Simulation summary

| formula | case | theory | remark | result |
|---|---|---|---|---|
| amorphous phase of In-Ga-Zn-O with 2:3:1 cation stoichiometry | O atom (bonded to 1 In and 2 Ga at 1.83 to 2.09 Å), sample 5, generated by quenching, no defect introduced | HSE06 on r²SCAN geometries | such values missed their lab check; a learned potential made the glass | ¹⁷O quadrupole coupling constant (C_Q) 4.82 MHz |
| indium gallium oxide (amorphous, 1 In per 5 Ga) | O atom (bonded to 3 Ga at 1.83 to 2.00 Å), sample 6, generated by quenching, no defect introduced | HSE06 on r²SCAN geometries | such values missed their lab check; a learned potential made the glass | ¹⁷O quadrupole coupling constant (C_Q) 6.17 MHz |
| indium gallium oxide (amorphous, 3 In per 1 Ga) | O atom (bonded to 1 In and 2 Ga; 3.77 Å from the defect) at interstitial H (charge -1; as a hydroxyl; nearest metals Ga at 2.3 Å, In at 2.6 Å, In at 2.8 Å, Ga at 3.0 Å and In at 3.3 Å) | LAK on r²SCAN geometries | such values missed their lab check; a learned potential made the glass; the structure isn't a minimum in HSE06; it may ionize in a larger cell; metals trap two of the electrons, and in HSE06 such forms are almost never as stable as charge +1; includes a lasting rearrangement of the glass | ¹⁷O quadrupole coupling constant (C_Q) 3.66 MHz |
| indium zinc oxide (amorphous, 1 In per 5 Zn) | O atom (bonded to 4 Zn; 3.15 Å from the defect) at an O vacancy holding two H (charge +2; as one H on metal and a hydroxyl; the missing O was bonded to 2 In and 2 Zn; nearest metals Zn at 1.9 Å, Zn at 1.9 Å, In at 2.6 Å, In at 2.9 Å and Zn at 3.3 Å) | r²SCAN | such values missed their lab check; a learned potential made the glass; the sign means little, as η is near 1 | ¹⁷O quadrupole coupling constant (C_Q) 2.25 MHz; η_Q 0.92 |
| underdense amorphous InGaZnO4 of density 5.24 g/cm³ | O atom (bonded to 1 Ga and 2 Zn; 3.42 Å from the defect) at interstitial H (charge -1; as a hydroxyl; nearest metals Zn at 2.6 Å, In at 2.7 Å, Ga at 3.4 Å, Ga at 3.5 Å and Zn at 3.6 Å) | r²SCAN | such values missed their lab check; a learned potential made the glass; metals trap two of the electrons, and in HSE06 such forms are almost never as stable as charge +1; includes a lasting rearrangement of the glass | ¹⁷O quadrupole coupling constant (C_Q) 5.12 MHz; η_Q 0.20 |
| gallium zinc oxide (amorphous, 1 Ga per 5 Zn) | O atom (bonded to 1 Ga and 3 Zn; 3.39 Å from the defect) at an O vacancy holding two H (charge +2; as one H on metal and a hydroxyl; the missing O was bonded to 4 Zn; nearest metals Zn at 1.9 Å, Zn at 1.9 Å, Zn at 2.3 Å, Zn at 2.9 Å and Zn at 3.1 Å) | r²SCAN | such values missed their lab check; a learned potential made the glass | ¹⁷O quadrupole coupling constant (C_Q) -2.45 MHz; η_Q 0.89 |
| amorphous In-Ga-Zn oxide (In:Ga:Zn = 10:1:1) | O atom (bonded to 2 In and 1 Zn; 3.06 Å from the defect) at interstitial H (charge -1; as H on metal; nearest metals Zn at 1.8 Å, In at 1.9 Å, In at 2.9 Å, In at 3.3 Å and In at 3.4 Å) | LAK on r²SCAN geometries | such values missed their lab check; a learned potential made the glass; the structure isn't a minimum in HSE06; usually not the lowest form at this charge | ¹⁷O quadrupole coupling constant (C_Q) 2.09 MHz |
| amorphous In-Ga-Zn oxide (In:Ga:Zn = 5:1:3) | O atom (bonded to 1 In, 1 Ga and 2 Zn; 1.98 Å from the defect) at an O vacancy (charge +2; the missing O was bonded to 2 In and 2 Zn; nearest metals Zn at 1.8 Å, Zn at 2.0 Å, In at 2.4 Å, In at 2.4 Å and Ga at 3.1 Å) | HSE06 on r²SCAN geometries | such values missed their lab check; a learned potential made the glass; includes a lasting rearrangement of the glass | ¹⁷O quadrupole coupling constant (C_Q) -2.15 MHz |